Computed values

crystal & system & functional & remark & ε(+5/+3) − E_VBM (orthorhombic Hf0.5Zr0.5O2) [eV] \\
\hline
O vacancy with added N near the interface of orthorhombic Hf0.5Zr0.5O2(100) on amorphous SiO2 & 0.3 Å from interface 1, on the orthorhombic Hf0.5Zr0.5O2 side & r2SCAN meta-GGA & one site in one model; the passivant doesn't stay bonded at the defect; includes a wider rearrangement of the stack; its depth differs with its charge; the same calculation in HSE06 missed its lab check & 0.98 \\